DFT results

formula; symmetry; method; energy of mixing ΔE_mix (reference states: HfAsBi and HfSbBi, both in space group P4/nmm) [meV per atom]
Hf₂SbAsBi₂; P4mm; HSE06; 33.47